Within PBEsol on HSE06 geometries, the hydrogen interstitial ($\mathrm{H_{i}}$) in InP (charge 0, spin 1/2, about C3v symmetry, nucleus: P with 4 In at 2.55 to 2.58 Å, 2.58 Å from the atom with the most spin, mean of 3 alike) (remark: this charge is never the stable one; the isotropic part lacks core polarization; in a test radical the isotropic part was over 25% off the all-electron value) is found to have a ³¹P isotropic hyperfine interaction a$_{iso}$ of 160 MHz and a ³¹P anisotropic hyperfine coupling constant b (A∥ = a + 2b) of 17.7 MHz. Within r²SCAN on HSE06 geometries, O on P's site next to S on P's site in zinc-blende GaP (F-43m) (charge +1, spin 1/2, about Cs symmetry, nucleus: P with 4 Ga at 2.35 to 2.37 Å, 2.37 Å from the atom with the most spin, mean of 2 alike) (remark: this charge is never the stable one; the isotropic part lacks core polarization) is found to have a ³¹P isotropic hyperfine interaction a$_{iso}$ of 137 MHz and a ³¹P anisotropic hyperfine coupling constant b (A∥ = a + 2b) of 25.5 MHz.